{"formula": "Nb6AlIr", "sg": "Pm-3", "xc": "GGA-PBEsol", "density of electronic states g(E) within roughly 0.4 eV on either side of the Fermi level [states/eV per atom]": 0.899, "arithmetic mean of the Voigt and Reuss shear moduli [GPa]": 95.18, "Hill-averaged Young's modulus [GPa]": 247.1, "highest Γ-point phonon frequency of the simulation cell [cm-1]": 306.2, "ΔE_mix vs. Pm3̄n Nb₃Ir and Pm3̄n Nb₃Al [meV per atom]": -29.77, "Poisson's ratio (Voigt–Reuss–Hill average)": 0.298}
{"formula": "hafnium cobalt nickel silicide (HfCoNiSi₂)", "sg": "No. 12", "case": "neutral silicon vacancy (next to 1 Co, 3 Ni and 1 Si), cell size N_atoms = 30", "xc": "r²SCAN", "density of electronic states g(E) within roughly 0.4 eV on either side of the Fermi level [states/eV per atom]": 0.593}
{"formula": "alpha-Ta", "case": "substitutional tungsten impurity, sublattice concentration 1/32", "xc": "revPBE", "density of electronic states g(E) within roughly 0.4 eV on either side of the Fermi level [states/eV per atom]": 1.241}
{"formula": "niobium tungsten selenide (NbW₃Se₈)", "sg": "No. 25", "case": "molybdenum substitutional on tungsten (site 3 of 3), sublattice concentration 1/6", "xc": "LDA", "remark": "doubtful", "density of electronic states g(E) within roughly 0.4 eV on either side of the Fermi level [states/eV per atom]": 0.264}
{"formula": "chromium molybdenum nitride (CrMoN₂)", "sg": "No. 25", "xc": "WC", "density of electronic states g(E) within roughly 0.4 eV on either side of the Fermi level [states/eV per atom]": 0.624}
{"formula": "zirconium tantalum carbide (ZrTa₃C₄)", "sg": "No. 221", "xc": "GGA-PBE", "density of electronic states g(E) within roughly 0.4 eV on either side of the Fermi level [states/eV per atom]": 0.297}
{"formula": "Cu₂Al₃ intermetallic", "sg": "No. 164", "case": "platinum substitutional on copper, sublattice concentration 1/12", "xc": "GGA-PBEsol", "density of electronic states g(E) within roughly 0.4 eV on either side of the Fermi level [states/eV per atom]": 0.262}
{"formula": "NbWS₂Te₂", "sg": "No. 156", "case": "bismuth substitutional on tellurium (next to 3 Nb), doped with 25% bismuth", "xc": "r²SCAN", "remark": "doubtful", "density of electronic states g(E) within roughly 0.4 eV on either side of the Fermi level [states/eV per atom]": 0.380}
{"formula": "CoPt2NiSi4", "sg": "Pm", "case": "Fe substituting for Ni, 1 in 4", "xc": "r²SCAN", "density of electronic states g(E) within roughly 0.4 eV on either side of the Fermi level [states/eV per atom]": 0.240}
{"formula": "NbVCO", "sg": "No. 160", "case": "phosphorus substitutional on carbon, doped with 14.3% phosphorus", "xc": "revTPSS", "density of electronic states g(E) within roughly 0.4 eV on either side of the Fermi level [states/eV per atom]": 0.503}
{"formula": "MoRuCoPtSi8", "sg": "P2/m", "xc": "GGA-PBE", "density of electronic states g(E) within roughly 0.4 eV on either side of the Fermi level [states/eV per atom]": 0.426}
{"formula": "cubic Laves phase HfV₂", "case": "tantalum substitutional on vanadium, sublattice concentration 1/16", "xc": "r²SCAN", "remark": "doubtful", "density of electronic states g(E) within roughly 0.4 eV on either side of the Fermi level [states/eV per atom]": 1.598}
{"formula": "Nb₃SnSe₆S₂", "case": "free-standing 2D crystal", "xc": "GGA-PBEsol", "density of electronic states g(E) within roughly 0.4 eV on either side of the Fermi level [states/eV per atom]": 0.504}
{"formula": "tungsten niobium chromium nitride (W₂NbCrN₄)", "sg": "No. 156", "xc": "GGA-PBEsol", "density of electronic states g(E) within roughly 0.4 eV on either side of the Fermi level [states/eV per atom]": 0.474}
{"formula": "MoSiC2", "sg": "R3m", "case": "neutral O interstitial, 28-atom cell", "xc": "GGA-PBE", "remark": "doubtful: the average over energy may be far from the value at the Fermi level itself, and can even change the other way", "density of electronic states g(E) within roughly 0.4 eV on either side of the Fermi level [states/eV per atom]": 0.440}
{"formula": "1T-NbS₂", "sg": "No. 164", "case": "neutral sulfur vacancy, biaxially strained by +1% in the (0001) plane, cell of 27 atoms", "xc": "GFN1-xTB (tight binding)", "remark": "doubtful: it relaxed to a cell whose proportions differ from the given one's by over 8%", "density of electronic states g(E) within roughly 0.4 eV on either side of the Fermi level [states/eV per atom]": 0.930}
{"formula": "PtGa₂ intermetallic", "sg": "No. 139", "case": "germanium substitutional on gallium, -0.8% biaxial strain in the (001) plane, 1/16 doping", "xc": "r²SCAN", "density of electronic states g(E) within roughly 0.4 eV on either side of the Fermi level [states/eV per atom]": 0.386}
{"formula": "α′-Ag₃In", "case": "germanium substitutional on indium, sublattice concentration 1/8", "xc": "r2SCAN+rVV10", "remark": "doubtful", "density of electronic states g(E) within roughly 0.4 eV on either side of the Fermi level [states/eV per atom]": 0.314}
{"formula": "hafnium tungsten oxide (HfWO₄)", "sg": "No. 65", "case": "antimony substitutional on tungsten, -1% equibiaxial strain parallel to (001), a {001} plane of the underlying tetragonal lattice, Sb doping level 12.5%", "xc": "r2SCAN+D3(BJ)-ATM", "density of electronic states g(E) within roughly 0.4 eV on either side of the Fermi level [states/eV per atom]": 0.488}
{"formula": "Sn₂S₂SeTe", "sg": "No. 156", "case": "bismuth substitutional on tellurium, ε_biaxial = -2%, strain plane (0001) in the ordered-cell basis, doping level 1/4", "xc": "PBE+D3(BJ)", "density of electronic states g(E) within roughly 0.4 eV on either side of the Fermi level [states/eV per atom]": 0.296}
{"formula": "Si₂CGe", "sg": "No. 156", "case": "neutral germanium antisite on the carbon site (site 2 of 2), cell size N_atoms = 32", "xc": "GGA-PBEsol", "density of electronic states g(E) within roughly 0.4 eV on either side of the Fermi level [states/eV per atom]": 0.162}
{"formula": "BaSrRu2O6", "sg": "Amm2", "case": "N substituting for O (site 2 of 4), 1 in 18", "xc": "LDA", "density of electronic states g(E) within roughly 0.4 eV on either side of the Fermi level [states/eV per atom]": 0.557, "largest local spin magnetic moment μ_spin [Bohr magnetons]": 0.001}
{"formula": "SnWS2Se2", "sg": "P3m1", "xc": "GGA-PBEsol", "density of electronic states g(E) within roughly 0.4 eV on either side of the Fermi level [states/eV per atom]": 0.269}
{"formula": "LaSc intermetallic", "sg": "No. 51", "xc": "vdW-DF-C09", "density of electronic states g(E) within roughly 0.4 eV on either side of the Fermi level [states/eV per atom]": 1.472}